When Pb3Si4Ge7 (R3m) is calculated with PET-MAD-S 1.6 (machine-learned potential), the bulk modulus is 58 GPa.
When Zn<sub>2</sub>Hg<sub>2</sub>STe<sub>3</sub> (#160) is calculated with MACE-MPA-0 (machine-learned potential), the bulk modulus is 42 GPa.
We ran MACE-MPA-0 (machine-learned potential) on HfZr<sub>3</sub>Mo<sub>4</sub>N<sub>4</sub> (#107) and found that its bulk modulus is 274 GPa.
We ran CHGNet 0.3.0 (machine-learned potential) on Sc<sub>2</sub>HfTaO (#123) and found that its bulk modulus is 83 GPa.